First-principles data

okayamalite (Ca2B2SiO7), (100) facet, 10.6 Å film; PBEsol; ionisation energy: 6.08 eV
CuIn2Se3Cl [Cm], (010) surface, 6.1 Å film; PBEsol; ionisation energy: 5.40 eV
Zn4SSe3 [Cm], (010) surface, 9.8 Å film; HSE06; ionisation energy: 6.39 eV
Cd4HgS4Te [Cm], (010) surface, 4.2 Å film; HSE06; ionisation energy: 6.26 eV
(11-20) PbMnTeO6 surface [P312, no. 149], 7.7 Å film; HISS (remark: not the ground state); ionisation energy: 8.14 eV
Mo2TiS5Se [Cm, no. 8], two-dimensional (2D) nanosheet, 2 layers; r²SCAN+D3(BJ) (remark: doubtful); ionisation energy: 6.09 eV
MgS2 [R-3m], (11-20) surface, 9.8 Å film; r²SCAN+D4; ionisation energy: 5.18 eV
(11-20) PdLaP surface [P63/mmc, no. 194], 4.2 Å film; r2SCAN; ionisation energy: 3.67 eV
(11-20) TlSbTeO6 surface [P312, no. 149], 7.9 Å film; r2SCAN; ionisation energy: 7.44 eV
(11-20) GeHfO3 surface [R3m, no. 160], 5.8 Å film; sX-LDA; ionisation energy: 6.76 eV
(110) Ga2GeS surface [I-42d, no. 122], 4.0 Å film; PBEsol; ionisation energy: 5.22 eV
NaBa2RuO6 [Fm-3m], (110) surface, 5.8 Å film; r²SCAN+rVV10; ionisation energy: 4.61 eV
(11-20) TlScGeBr6 surface [P312, no. 149], 10.5 Å film; HSE06; ionisation energy: 6.93 eV
(010) SnCdAsSb surface [Cc, no. 9], 4.5 Å film; HSE06; ionisation energy: 5.41 eV
(110) half-Heusler CdNaAs surface, 9.2 Å film; SCAN+rVV10; ionisation energy: 3.72 eV
(100) CuScOS surface [P4/nmm, no. 129], 14.4 Å film; r²SCAN+D3(BJ)-ATM (remark: doubtful: the cells may differ in a second way, such as a distortion that only some of them made, so their differences needn't come from the stated change); ionisation energy: 4.23 eV
Sb2OS2 [Cmc21], (100) surface, 3.9 Å film; PBEsol (remark: doubtful: the cells may differ in a second way, such as a distortion that only some of them made, so their differences needn't come from the stated change); ionisation energy: 5.53 eV
(010) double perovskite IrZnLa2O6 surface, 11.5 Å film; HSE06; ionisation energy: 5.32 eV
(100) La2SrS2F4 surface [I4/mmm, no. 139], 8.0 Å film; MS0; ionisation energy: 5.17 eV
(101) MoLu2O6 surface [I-42m, no. 121], 7.7 Å film; HISS; ionisation energy: 8.18 eV
(10-10) Ca2SrTe3 surface [P-3m1, no. 164], 11.8 Å film; HSE06; ionisation energy: 4.11 eV
(100) PtFr2H2 surface [I4/mmm, no. 139], 8.8 Å film; HSE06; ionisation energy: 2.35 eV
InAl2N3 [Cc], (010) surface, 14.6 Å film; r²SCAN+D3(BJ); ionisation energy: 5.34 eV
CoPSe [P21/c], (100) surface, 16.6 Å film; r2SCAN; ionisation energy: 5.07 eV
Ga2PSb [I-42d], (110) surface, 12.3 Å film; r2SCAN; ionisation energy: 5.10 eV
Pb2CaO2Cl2, two-dimensional (2D) nanosheet; PBEsol; ionisation energy: 6.10 eV
(11-20) HgCaBr2 surface [R-3m, no. 166], 10.4 Å film; HSE12s+SOC (remark: doubtful: the result may owe much to the strain of another method's geometry); ionisation energy: 5.12 eV
ordered W0.4Mo0.6SSe [Cm, no. 8], two-dimensional (2D) nanosheet, 1 layer; rVV10 (remark: doubtful); ionisation energy: 5.71 eV
(100) CdCaBaAs2 surface [Cmc21, no. 36], 4.4 Å film; TM; ionisation energy: 2.63 eV
(100) ZnNaAsO4 surface [I-4, no. 82], 12.8 Å film; mBEEF; ionisation energy: 7.41 eV
InSbSe3, neutral Se vacancy (V_{Se}) (next to 1 In and 2 Sb) in a sheet, 20-atom cell; HSEsol; ionisation energy: 5.09 eV
(010) ordered Hg0.5Zn0.5S0.25Te0.75 surface [Cm, no. 8], 6.5 Å film; r2SCAN; ionisation energy: 5.62 eV